With GGA-PBEsol, we obtain for a gadolinium(III) nitride(001) slab (Fm-3m) (film 12.2 angstroms in thickness) a maximum atom-resolved spin moment of 6.915 μ_B.

With LDA, we obtain for a sheet of FePS3 (C2/m) (1 layer) a maximum atom-resolved spin moment of 3.113 μ_B.